{"formula": "La3Pt2NiIn3", "sg": "P-62m, hexagonal", "case": "(10-10) surface, 13.1 Å film", "xc": "PET-OMat-S (machine-learned potential)", "surface energy γ [J m⁻²]": 0.94}
{"formula": "indium gallium zinc oxide", "sg": "R3m, rhombohedral", "case": "H on the Ga site, 1 in 4", "xc": "GGA-PBEsol", "net spin magnetisation per cell [μ_B]": 2, "largest single-site spin moment (m_max) [μ_B]": 0.178}
{"formula": "Sr2OPo", "sg": "P4/nmm, tetragonal", "xc": "HISS", "conduction-band effective mass [m_0]": 0.33}
{"formula": "Mg3Y3RhAgCu", "sg": "P3, trigonal", "case": "neutral N in an interstitial position, 27-atom cell", "xc": "optPBE-vdW", "average DOS within approximately ±0.4 eV of the Fermi level [states/eV per atom]": 0.692}
{"formula": "CoPt3", "sg": "Pmmm, orthorhombic", "xc": "optB88-vdW", "remark": "doubtful: it includes the strain energy of another functional's geometry", "formation energy per atom [eV per atom]": -0.03}
{"formula": "Sr2AuBi", "sg": "P4/mmm, tetragonal", "case": "neutral interstitial Au, 32-atom cell", "xc": "GGA-PBEsol", "average DOS within approximately ±0.4 eV of the Fermi level [states/eV per atom]": 0.341}
{"formula": "LiSnBr3", "sg": "Cmc21, orthorhombic", "case": "ultrathin sheet, 1 layer", "xc": "r²SCAN+rVV10", "ionization potential (IP) [eV]": 6.61}
{"formula": "Ca2MgRh2", "sg": "C2/m, monoclinic", "xc": "HSE06 hybrid DFT", "average DOS within approximately ±0.4 eV of the Fermi level [states/eV per atom]": 0.304}
{"formula": "V6CrOsRu4", "sg": "Immm, orthorhombic", "xc": "r2SCAN meta-GGA", "formation energy per atom [eV per atom]": -0.30}
{"formula": "La3Ni2Si3", "sg": "Cmcm, orthorhombic", "xc": "N12", "average DOS within approximately ±0.4 eV of the Fermi level [states/eV per atom]": 0.741}
{"formula": "tau4-FeAl3Si2", "sg": "Pbcn, orthorhombic", "xc": "vdW-DF-C09", "average DOS within approximately ±0.4 eV of the Fermi level [states/eV per atom]": 0.257}
{"formula": "shandite Co3Sn2S2", "case": "neutral Sn vacancy (8-fold site), 28-atom cell", "xc": "GGA-PBEsol", "average DOS within approximately ±0.4 eV of the Fermi level [states/eV per atom]": 0.548, "net spin magnetisation per cell [μ_B]": 0.002, "largest single-site spin moment (m_max) [μ_B]": 0.000}